First-principles data

Formula	Symmetry	System	Method	Theoretical bandgap energy [eV]
rubidium dibromoiodate	R3̄m	+1.2% [0001] uniaxial strain	r2SCAN meta-GGA	2.21
Mo₂Co₂Al	Immm	-	HSE06 hybrid DFT	0.00
RuNi2Pt2Pd	P4/mmm	-1% biaxial strain in the (001) plane	HSEsol	0.00
MgCd₃Zn₂S₆	P3m1	-3% equibiaxial strain in (112̄0)	LAK	2.30
Cd₄OS₃	Pmn2₁	+3% [100] uniaxial strain	DFT (PBEsol)	0.63
ordered Cs₀.₅Na₀.₅Br	P4/nmm	+1.5% equibiaxial strain in (001)	N12-SX	5.03
La₂CuN₃	Immm	-	HSE06 hybrid DFT	0.00
WIrCo₂	Cmcm	-	r2SCAN-L	0.00
V₂CSb	P6₃/mmc	-	OFR2	0.00
Mg₃Cd₂Zn₃O₈	Cm	-	optB88-vdW	0.73
Sc₅PSe₄	I4/m	under 2 GPa	r2SCAN meta-GGA	0.00
In₂Ga₂BAs₅	Cm	-1% [100] uniaxial strain	r2SCAN meta-GGA	0.42
NiAu₂Cu₅	Pmmm	cell parameters taken from NiZn₂Cu₅	DFT (PBEsol)	0.00
LaCdIn₂Al₄	P4/mmm	+3% [110] uniaxial strain	DFT (PBEsol)	0.00
Rb2CdGe	Cmcm	-	vdW-DF	0.22
In₂Ga₃As₃Sb₂	R3m	+1.5% [0001] uniaxial strain, lateral dimensions fixed	r2SCAN meta-GGA	0.00
ScGa₂AlN₄	Pm	under 6 GPa	DFT-LDA	3.02
MgCdPb₂O₄	Pmm2	cell parameters taken from MgCdSn₂O₄	r2SCAN+D3(BJ)	1.14
C14H14N4O6	P-1	-	DD-RSH-CAM	5.97
Hf₄WN₄	I4/m	-	HSE06 hybrid DFT	0.00
Ta₄Nb₃W	P4/mmm	+0.8% [100] uniaxial strain	DFT (PBEsol)	0.00
Nb2VPt	P42/mmc	spins alternating (100) planes	HSEsol	0.00
Sr₂CaO₂I₂	C2/m	-	HSE06 hybrid DFT	4.51
Zr₄P₃O	Cmmm	strained +3.6% in shear between [001] and [010]	DFT (PBEsol)	0.00